DFT results

KCr3O8 in C2/m, +2% uniaxial strain along [001]; DFT-PBE (remark: doubtful); hole effective mass (harmonic mean over directions): 2.614 m₀
monoclinic ZnCdCl4 in C2/m, #12; PET-OMAD-S+D3(BJ) (machine-learned potential); formation energy per atom: -1.17 eV per atom
BiSb5Te9, sheet, +2% uniaxial strain along a shortest lattice vector; WC; ionization potential (IP): 5.01 eV
rhombohedral TiSi6C7 in R3m, #160, -0.75% uniaxial strain parallel to [0001]; GFN1-xTB (tight binding); V/N: 11.2 Å³ per atom
orthorhombic Ru2EuC2 in Fddd, #70; PBE+U; V/N: 14.1 Å³ per atom
epsilon-iron monosilicide in P213, #198, biaxially strained by +0.8% in the (001) plane; DFT-r2SCAN; density: 6.453 g/cm³; avg. NN distance r_NN: 2.263 Å; distance from silicon to the closest atom in its first coordination shell: 2.263 Å; maximum first-shell bond length around silicon: 2.752 Å; strain perpendicular to the (001) plane: -0.499 %; vs observed: unstrained FeSi (fersilicite, P213): density = 6.18 g/cm³ (calculated from unit cell, X-ray density)
PbSn2C3 in P3m1, -2% uniaxial strain along [0001]; DFT-PBEsol; unit-cell parameter a: 3.619 Å; lattice parameter c: 8.667 Å; density: 8.121 g/cm³; avg. NN distance r_NN: 2.171 Å; distance from lead to the closest atom in its first coordination shell: 2.228 Å; maximum first-shell bond length around lead: 2.258 Å
titanium(III) nitride (TiN), shear strain of +3.6% between the [110] and [001] directions; DFT-PBE (remark: without LO-TO splitting); highest phonon wavenumber at q = 0 (without LO–TO splitting): 510 cm⁻¹
ScIn7N8 in C2/m; GFN1-xTB (tight binding); bulk elastic modulus: 71 GPa
rhombohedral Si2GeSn in R3m, #160, shear strain of +1.5% between the [11-20] and [0001] directions; DFT-PBE; density of electronic states g(E) within roughly 0.2 eV on either side of the Fermi level: 0.063 states/eV per atom; E_strained − E_unstrained: 0.657 meV atom⁻¹; shear stress: 0.560 GPa
iridium (Ir); vdW-DF-cx; density of electronic states g(E) within roughly 0.2 eV on either side of the Fermi level: 0.916 states/eV per atom; avg. Fermi velocity v_F: 7.905 10⁵ m/s; polycrystalline shear modulus in the Voigt-Reuss-Hill approximation: 238.1 GPa; E_VRH: 591.4 GPa; elastic constant C11: 630.9 GPa; elastic constant C12: 257.7 GPa; vs observed: shear modulus = 214 GPa, Young's modulus = 515 GPa (fcc), C11 = 580 GPa (single crystal, 300 K), C12 = 242 GPa (fcc, 298 K)
Ga3N2Sb in I-4m2; DFT-PBEsol; density: 6.134 g/cm³; avg. NN distance r_NN: 2.131 Å; unit-cell parameter a: 3.148 Å; lattice parameter c: 19.61 Å; average distance from the N site to its 4 nearest neighbors: 1.954 Å
orthorhombic SnVS4 in Cmmm, #65, 2 GPa; MS2; density of electronic states g(E) within roughly 0.2 eV on either side of the Fermi level: 0.240 states/eV per atom; spin polarization around the Fermi energy: 64.96 %; largest atomic spin magnetic moment: 1.271 Bohr magnetons
monoclinic InScY6N8 in C2/m, #12, +4.5% [100] uniaxial strain, lateral dimensions fixed; DFT-r2SCAN (remark: doubtful); E_strained − E_unstrained: 29.06 meV atom⁻¹
tetragonal Al2BiLaO6 in P4/mmm, #123; LAK (remark: doubtful); hole effective mass (harmonic mean over directions): 1.271 m₀
rhombohedral Zn5Hg2STe6 in R3m, #160; SevenNet-0+D3(BJ) (machine-learned potential) (remark: without LO-TO splitting); highest phonon wavenumber at q = 0 (without LO–TO splitting): 271 cm⁻¹
Sn2Si3Ge5 in Imm2, +2% biaxial strain in the (001) plane; DFT-PBE; maximum first-shell bond length around germanium: 2.700 Å; strain perpendicular to the (001) plane: -1.509 %
orthorhombic barium metatitanate, biaxially strained by +2% in the (010) plane; DFT-PBE; E_strained − E_unstrained: 8.618 meV atom⁻¹; average in-plane stress (tensile positive): 4.757 GPa
Sc2BiO4I in P4/mmm; DFT-PBEsol; formation energy per atom: -2.38 eV per atom
tetragonal TaInAg2O5 in P4mm, #99; PW91 (remark: doubtful); density of electronic states g(E) within roughly 0.2 eV on either side of the Fermi level: 0.063 states/eV per atom
LiBO2 in P21/c; DFT-PBE (remark: doubtful); hole effective mass (harmonic mean over directions): 2.177 m₀
monoclinic VBrCl in Cm, #8, -1% uniaxial strain parallel to [100]; MACE-MPA-0+D3(BJ) (machine-learned potential); V/N: 22.9 Å³ per atom
Pt10Zn3Sn3 in Amm2, -1.2% biaxial strain in the (100) plane; SevenNet-0 (machine-learned potential); E_strained − E_unstrained: 1.338 meV atom⁻¹; average in-plane stress (tensile positive): -1.095 GPa
trigonal Sn2Ge3Si3 in P3m1, #156, 8 GPa; GFN1-xTB (tight binding); V/N: 22.9 Å³ per atom